Simulation summary

Crystal  Symmetry  Case  Functional  Remark  Result
isolated neutral Cl–Sb atom pair  -  most stable electronic state found  scalar-relativistic r2SCAN  -  highest occupied orbital eigenvalue εH at 2 Å -5.04 eV; highest occupied orbital eigenvalue εH at 2.2 Å -5.42 eV
clean W(110)  -  inhibitor layer of tris(dimethylamino)(methyl)silane (bound by SiMe(NMe2)3 → SiC5H15N2* + C2H6N*), lateral cell area: 1.48 nm²  r2SCAN+rVV10  this method missed its lab check on layers' densities and losses  coverage-dependent reaction energy per added molecule (0 to 0.7 molecules per nm²) -3.89 eV; coverage-dependent reaction energy per added molecule (0.7 to 1.3 molecules per nm²) -2.68 eV; coverage-dependent reaction energy per added molecule (1.3 to 2 molecules per nm²) 3.83 eV
H-transfer step from adsorbed CH₃C(O)CHCHC(CC)CC to the Ru(101̄1) surface, CH₃C(O)CHCHC(CC)CC* → CH₂C(O)CHCHC(CC)CC* + H*  -  -  harmonic transition-state theory on optB88-vdW//rev-vdW-DF2  the same calculation in rev-vdW-DF2 missed its lab check on barriers; the barrier may be far too high, as the path may not begin at the reactant's lowest pose  decadic logarithm of the forward rate coefficient in s⁻¹ at 200 °C 6.9; decadic logarithm of the forward rate coefficient in s⁻¹ at 300 °C 7.9; decadic logarithm of the forward rate coefficient in s⁻¹ at 400 °C 8.7; log10 of the reverse rate constant in s⁻¹ at 300 °C, per site at unit coverages 3.8
one N2 molecule on free-standing graphene with a six-atom hole (one ring) whose 6 rim atoms are replaced by N  -  -  rev-vdW-DF2 on r2SCAN+rVV10 geometries  r2SCAN+rVV10 missed its lab check on the few such cases measured; partly strain, at r2SCAN+rVV10's lattice constant  relative energy of the membrane-crossing TS (free gas + sheet = 0) 0.41 eV; barrier to pass through the sheet from its deepest physisorption well 0.58 eV
β-Ga₂O₃  #12  point defect Li_Ga, tetrahedrally coordinated Ga site, charge state -2, free-carrier scattering neglected, defect concentration 1 × 10²⁰ cm⁻³  PBEsol (partly with r2SCAN force constants) + T-matrix and Boltzmann transport  the same calculation in r2SCAN missed its lab check on dopants that give free carriers; the defect's scattering is probably a little low; the change in the bonds probably reaches beyond the atoms calculated  mean defect-induced phonon scattering rate at 1.5 THz 1.7 ns⁻¹; mean defect-induced phonon scattering rate at 2 THz 5.4 ns⁻¹; mean defect-induced phonon scattering rate at 3 THz 21 ns⁻¹; mean defect-induced phonon scattering rate at 4 THz 62 ns⁻¹; mean defect-induced phonon scattering rate at 6 THz 99 ns⁻¹
Mo adatom on Re(0001)  -  -  r2SCAN+rVV10  this method missed its lab check on metal adatoms  adsorption energy referenced to the isolated gas-phase atom (negative if bound) -4.732 eV
isolated Co adatom on an unsupported hBN monolayer  -  -  rev-vdW-DF2  the conduction band edge is a weakly bound state; such values missed their lab check  trap depth Ec − Et (+/0) 3.36 eV; trap depth Ec − Et (0/-) 0.51 eV
substrate-free ZrO₂ film 6 cation layers thick, cut parallel to the (001) plane of the monoclinic P21/c crystal  -  2 H₂O adsorbed on each surface per 27 Å² cell  r2SCAN+rVV10  not checked against measurements  effective coordination number in cation layer 1 from the surface, averaged over both faces 6.6; effective coordination number in cation layer 2 from the surface, averaged over both faces 6.7; effective coordination number in cation layer 3 from the surface, averaged over both faces 6.7
the gas-phase dissociative ionization e⁻ + NiO → Ni⁺ + O + 2 e⁻  -  -  r2SCAN-D4//ωB97X-D3(BJ)  not checked against measurements; the double hybrid and the other functionals disagree  thermodynamic energy threshold E_thr at 0 K 12.57 eV
Al3Sc  Pm-3m  Ru on Sc's site, rich limits set by the pure elements or spontaneous vacancies, ignoring other compounds  RPBE on r2SCAN geometries  not checked against measurements  heat of solution of bulk ruthenium at the Al-rich limit -0.39 eV; heat of solution of bulk ruthenium at the Sc-rich limit 1.36 eV
Cl-terminated Si(111) (one Cl per top Si atom) with 7.8 Cl per nm² replaced by F  -  removal of one surface atom as SiF4(g), lateral cell area of 1.15 nm²  rev-vdW-DF2//r2SCAN+rVV10  not checked against measurements; an upper bound  lowest removal energy found among the sites, with any ligands supplied by the surface 4.44 eV
Ag(001)/P4mm-PbZr₀.₅Ti₀.₅O₃(001)/Ag(001) junction in short circuit  -  17 cation planes thick, ending in PbO, ordered alloy, fcc Ag strained to fit the film, single domain, planes counted from the interface that the polarization points away from  r2SCAN+rVV10  not checked against measurements; an interface reacted  local density of states at the Fermi energy in cation plane 7 1.1e-06 per eV per cation; local density of states at the Fermi energy in cation plane 8 6e-07 per eV per cation; local density of states at the Fermi energy in cation plane 9 4.6e-07 per eV per cation; local density of states at the Fermi energy in cation plane 10 1.2e-06 per eV per cation; local density of states at the Fermi energy in cation plane 11 5e-06 per eV per cation; local density of states at the Fermi energy in cation plane 12 2.6e-05 per eV per cation
Br-transfer step from adsorbed Al(CH₃)Br to the Mo(110) surface, Al(CH₃)Br* → Al(CH₃)* + Br*  -  -  rev-vdW-DF2  this method puts whole depositions too far uphill; a bond is so stretched that an adsorbate may be little more than its pieces  reaction energy for separately adsorbed reactants and products -0.31 eV
isolated neutral Y–Xe atom pair  -  lowest state found, E_int/Vnn, with Vnn the nuclear repulsion energy  scalar-relativistic r2SCAN  not checked against measurements  screening function at an interatomic distance of 0.35 Å 0.0951; screening function at an interatomic distance of 0.4 Å 0.0745; screening function at an interatomic distance of 0.45 Å 0.0600; screening function at an interatomic distance of 0.5 Å 0.0496; screening function at an interatomic distance of 0.6 Å 0.0346; screening function at an interatomic distance of 0.7 Å 0.0239
the gas-phase reaction Ru(tmm)(CO)2 + Si(NH2)(OSiH3)3 → RuH(NHSi(OSiH3)3)(tmm)(CO)2  -  second reactant: a molecular model of an amino group on oxide; surface modeled: silicon oxynitride; tmm: trimethylenemethane  PW6B95-D3(BJ)//ωB97X-D3(BJ)  not checked against measurements; the pair has a much lower bound form, so the molecule may stay on the site instead; a species has a lower, rearranged form; a species is a high-lying triplet, not what would really form  ΔrH(298 K) 149.1 kJ/mol
amorphous phase of In-Ga-Zn-O with 5:1:3 cation stoichiometry  -  Zn atom (bonded to 4 O; 3.66 Å from the defect) at interstitial H (charge +1; as a hydroxyl; nearest metals In at 2.3 Å, In at 2.5 Å, In at 2.6 Å, Ga at 2.6 Å and In at 3.2 Å)  HSE06 on r2SCAN geometries  such values missed their lab check; a learned potential made the glass  C_Q(⁶⁷Zn) -25.5 MHz
Ca and Zr co-doped wurtzite AlN (8.33% and 8.33% of cation sites, respectively)  -  film orientation (0001), +1% biaxial strain, single quasi-random Al₄₀Ca₄Zr₄N₄₈ supercell, mono-domain  DFT-LDA  the same calculation in r2SCAN+rVV10 missed its lab check  piezoelectric strain coefficient d33,f of a clamped thin film, normal to the film plane 8.85 pm/V
perovskite-structured CaHfO₃  -  (110)-oriented film under +2% biaxial strain, Pnma phase  DFT-LDA  not checked against measurements  elastic strain energy relative to the stress-free state 26.1 meV per formula unit; in-plane stress (σxx + σyy)/2 (tensile positive) 3.7 GPa
LuIrGe  Pnma  r2SCAN structure, axes b < a < c  r2SCAN + Boltzmann transport with a constant mean free path  this method missed its lab check; the mean Hall coefficient's sign depends on the scattering that is assumed; the bands' parts of the mean Hall coefficient nearly cancel, so unequal scattering could change even its sign  ordinary Hall effect (OHE) coefficient in a weak a-axis magnetic field at 295 K (negative for electrons) 7.24 ×10⁻¹⁰ m³/C; low-field Hall coefficient R0 for H ∥ b at T = 295 K 2.50 ×10⁻¹⁰ m³/C; low-field ordinary Hall coeff. (295 K, B ∥ c, n-type negative) -12.5 ×10⁻¹⁰ m³/C; directionally averaged low-field Hall coefficient R0 at T = 295 K -0.936 ×10⁻¹⁰ m³/C
Cl2 adsorbed on β-Si3N4(0001) with 6.0 OH and 6.0 NH per nm²  -  coverage 0.67 per nm², intact  ωB97M-V//r2SCAN+rVV10  not checked against measurements; the surface is metastable, as it has a lower form  adsorption energy, negative when adsorption is favourable -0.36 eV
ZrO₂:Ba (Pca2₁, 3.12% cation-site substitution, 1.56% of O sites vacant for charge balance)  -  (001)-oriented film at 0% biaxial strain, single Zr₃₁BaO₆₃ special quasirandom structure  r2SCAN+rVV10  -  unit-cell volume per cation site 34.22 Å^3; mean displacement of the anions along the polar axis from the cubic fluorite positions 0.290 angstrom; average in-plane normal stress, (σ1 + σ2)/2, tension positive 0.0 GPa
appearance of I⁺ from gaseous NiOI under electron impact (co-products: NiO + 2 e⁻)  -  -  B2GP-PLYP-D3(BJ)//ωB97X-D3(BJ)  not checked against measurements; includes a large, rough spin-orbit shift; spin-contaminated  thermodynamic energy threshold E_thr at 0 K 12.84 eV
α-cristobalite SiO2(101) with 4.9 single silanols per nm²  -  Ru atom (in C5H5Ru; bonded to 5 C, and to 2 O of the surface) of the adsorbed product of the step O-H* + RuCp2 → O-Ru(C5H5)* + CpH, coverage 0.61 per nm²  r2SCAN+rVV10  the product may have lower forms  min. Ru-C bond distance 2.08 angstrom; max. Ru-C bond distance 2.13 angstrom; minimum Ru–O bond distance to the substrate 2.06 angstrom; largest Ru(adsorbate)–O(surface) bond distance 2.30 angstrom; vertical offset Δz from the highest non-H atom of the pre-adsorption surface 1.0 angstrom
wurtzite GaN  P63mc  Ge on Ga's site next to a vacancy of Ga, charge 0, spin 1, about C1 symmetry, nucleus: Ge with 4 N at 1.79 to 1.91 Å, part of the defect, 5.12 Å from the atom with the most spin  HSE06 hybrid DFT  -  nuclear quadrupole coupling constant CQ of ⁷³Ge 37.7 MHz; nuclear quadrupole coupling asymmetry η 0.19; atomic spin population (Voronoi partitioning) 0.000 electrons
dissociation of TiCl₄* into TiCl₃* and Cl* on the Si-terminated C54 TiSi₂(111) surface precovered with 17.6 Ti atoms/nm²  -  simulation cell of 1.36 nm² in the surface plane  harmonic transition-state theory on optB88-vdW//rev-vdW-DF2  the same calculation in rev-vdW-DF2 missed its lab check on clean surfaces' barriers; it may split as it lands; the program warned about an electronic state; may be too fast, as any rise to the separated fragments isn't counted  decadic logarithm of the forward rate coefficient in s⁻¹ at 200 °C 11.2; decadic logarithm of the forward rate coefficient in s⁻¹ at 300 °C 11.5; decadic logarithm of the forward rate coefficient in s⁻¹ at 400 °C 11.7
Si–Si bond cleavage in the silicon cluster model SiH₃-SiH₃ by OH⁻ in aqueous solution  -  plus 3 explicit H2O, etchant conc. 1 M, proceeding associatively  PBE0-D3(BJ)/SMD//B3LYP-D4  this method missed its lab check; the change with temperature is unreliable  log10 of the reaction rate per bond in 1/s from the Eyring equation at 80 °C with 1 M etchant 3.5
CHFI + Cl channel of gas-phase CHFClI dissociation  -  -  CCSD(T)//ωB97X-D3(BJ)  not checked against measurements  bond strength (BDE, 0 K) 3.38 eV
reaction Mo(N(CH3)2)2* → Mo(CH3NCH2)(N(CH3)2)* + H* on Mo/N-terminated β-Mo2N(001)  -  -  rev-vdW-DF2  this method puts whole depositions too far uphill  reaction energy for separately adsorbed reactants and products -0.33 eV
amorphous indium-gallium oxide (1:1 In:Ga)  -  O atom (bonded to 1 In and 2 Ga at 1.81 to 2.24 Å), quenched structure 2, no defects  HSE06 on r2SCAN geometries  such values missed their lab check; a learned potential made the glass  ¹⁷O quadrupolar coupling constant C_Q 5.17 MHz
W on Al's site in a stack of amorphous Al2O3 between W(110) electrodes with 6.2 more O per nm²  -  2.4 Å from the electrode's outer plane at interface 1, at a site bonded to 4 O, 8.8×10¹³ per cm²  LAK  one site in one model; includes another atom's leaving its site; another form of the defect shifts it differently; only its sign was checked against measurements  electron barrier shift (positive for an increase in effective work function) 0.84 eV
polar orthorhombic (Pca21) Hf0.5Zr0.5O2 with Ce on 6.25% of the cation sites  -  (001) film at -1% biaxial strain, one quasi-random Hf15Zr15Ce2O64 cell, uniform polarization reversal with oxygen crossing the cation planes, through Pbcm  DFT-LDA  not checked against measurements  polarization switching barrier 140.4 meV per formula unit; total energy change on polarization reversal with the dopant configuration frozen -0.1 meV per formula unit; Ps = ΔP/2 along the c axis 68.8 μC/cm2
gas-phase ion-pair formation e⁻ + BH2(NMe3) → BH2⁻ + NMe3⁺ + e⁻  -  -  B2GP-PLYP-D3(BJ)//ωB97X-D3(BJ)  not checked against measurements; a ground state's spin is unsure  thermodynamic energy threshold E_thr at 0 K 9.17 eV